Formula  Symmetry  System  Method  Result
Mg$_6$Ga$_2$N(1 1 1) slab  Fm$\bar{3}$m  9.9 Å thick layer  hybrid DFT (HSE06)  average DOS within approximately ±0.2 eV of the Fermi level 0.338 states/eV per atom
Co$_3$Ni  P6$_3$/mmc  -  vdW-DF-cx  average DOS within approximately ±0.4 eV of the Fermi level 0.868 states/eV per atom; DOS spin polarization near E$_F$ -54.22 %; largest on-site spin moment 1.630 μ_B
Li$_4$CaSc$_3$  Cmmm  -  hybrid DFT (HSE06)  heat of formation 0.21 eV per atom
FeCo$_4$Ni$_4$(0 0 1) slab  I4/mmm  5.2 Å thick layer  DFT (r2SCAN)  average nearest-neighbor distance 2.440 Å; separation of the film's two opposite outermost atomic planes 3.608 Å; minimum distance between any two atoms 2.431 Å
HgZn$_2$SSe$_2$(1 0 0) slab  I$\bar{4}$m2  8.0 Å thick layer  TASK  E$_{vac}$ − E$_{CBM}$ 3.64 eV
Co$_5$Se$_8$(0 0 1) slab  F$\bar{4}$3m  9.7 Å thick layer  DFT (r2SCAN)  average DOS within approximately ±0.2 eV of the Fermi level 0.527 states/eV per atom
TiNi$_2$Cu  Pmmn  Nb-on-Ti substitution (Nb$_{\mathrm{Ti}}$), sublattice concentration 1/8  r²SCAN+SOC  average DOS within approximately ±0.4 eV of the Fermi level 0.522 states/eV per atom
CsAuClF$_2$(0 1 0) slab  C2/m  9.8 Å thick layer  WC  computed min. direct gap 0.855 eV